formula & space group & system & functional & calculated band gap [eV] \\
\hline
tetragonal Ba$_2$TiSnO$_6$ & P4mm, tetragonal & on the lattice of Pb2TiSnO6 & GW (G0W0@PBE) & 2.7 \\
orthorhombic Au$_2$Se$_3$ & Fdd2, orthorhombic & - & RPBE & 0.0 \\
tetragonal Sr$_2$RuNbO$_6$ & P4/mmm, tetragonal & +0.8% biaxial strain in the (110) plane & PBE & 0.0 \\
monoclinic Sn$_2$Sb$_2$Se$_5$ & Cm, monoclinic & -2% uniaxial strain along [100] & HSE06 & 0.0 \\